First-principles data

α-Al2O3 [R-3c], Re on Al's site, charge -1, spin 1/2, about C1 symmetry, nucleus: Al with 6 O at 1.85 to 2.00 Å, 3.55 Å from the atom with the most spin
functional: r2SCAN on HSE06 geometries
remark: the isotropic part lacks core polarization
²⁷Al isotropic hyperfine coupling constant: 18.4 MHz
²⁷Al dipolar hyperfine coupling b (A_∥ = a_iso + 2b): 1.30 MHz

α-cristobalite SiO₂(101) surface with 4.9 single silanol groups per nm², band of the bend of OH bonded to Hf (mixed with the bend of OH bonded to Hf and Si; one mode per cell) at the reacting site after the step Hf-O-H* + Hf(NMe2)4 → Hf-O-Hf(NMe2)3* + HNMe2 (earlier: HfCl4 binds at O-H and loses Cl as HCl, then H2O replaces the grafted group's Cl with OH, releasing HCl (three times)), in-plane cell area of 1.6 nm²
functional: r2SCAN+rVV10
remark: the product may have lower forms; less sure, as it couples to atoms that were held
proportion of the band due to the named motion: 54 %

wurtzite ZnO [P63mc], Ag on Zn's site next to Al on Zn's site, charge +1, C1 symmetry, local vibrational mode: the 3rd highest of 8
functional: r2SCAN
remark: its lab check passed, but had no case like this
harmonic wavenumber: 679 cm⁻¹

bare (0001) face of beta-Si₃N₄, F atom (in BF2; bonded to B) of reacted BF3 (split into BF2 (on N and Si) and F (on Si)), adsorbed at a surface density of 0.67 × 10¹⁴ per cm²
functional: r2SCAN ΔSCF on r2SCAN+rVV10 geometries
remark: not checked against measurements; the surface is metastable, as it has a lower form; other products may be lower
F 1s core-level shift (CLS) from the line of F bound to B in gas-phase BF₃: -1.02 eV
initial-state contribution to the F 1s core-level shift relative to F bonded to B in gas-phase BF₃: 0.76 eV
final-state relaxation contribution to the F 1s chemical shift from fluorine bonded to boron in the free BF₃ molecule: -1.78 eV

one Br atom on free-standing monolayer 1H-WS₂ lacking two S atoms, one from each face and as near each other as possible, transition-state structure for through-plane transport
functional: r2SCAN+rVV10
remark: bonds of the sheet break open; new bonds form within the sheet; an electronic state is unsure; within the noise
harmonic vibrational frequency of the guest, 3rd highest, sheet atoms fixed, negative = imaginary: -22 cm⁻¹

ordered AlSb₀.₁₂₅As₀.₈₇₅ [F4̄3m], Cl replacing Sb, ordered alloy
functional: HSE06
shortest Cl–Al bond length, q = +2: 2.64 angstrom
off-centre displacement of the Cl atom at charge +2: 0.03 angstrom
shortest Cl–Al bond length, q = +1: 2.51 angstrom
off-centre displacement of the Cl atom at charge +1: 0.23 angstrom
shortest Cl–Al bond length, q = 0: 2.52 angstrom
off-centre displacement of the Cl atom at charge 0: 0.27 angstrom

NbSi2 [P6222], interstitial Pt
functional: r2SCAN
Pt Bader charge: -2.94 e
magnetic moment on the Pt atom: 0 Bohr magnetons
relaxation volume: 26.3 Å³
shortest Pt-Si interatomic distance: 2.23 angstrom
shortest Pt-Nb interatomic distance: 2.75 angstrom

clean Mo(110), band of the skeletal bend at O bonded to C and two Mo (mixed with the Mo-O stretch of O bonded to C and two Mo; one mode per cell) at the reacting site after the step OMe* → H2C=O* + H* (earlier: OMe is adsorbed alone), in-plane cell area of 1.1 nm²
functional: PBEsol
remark: not checked against measurements; the product may have lower forms
out-of-plane IR intensity per cell: 0.8 km/mol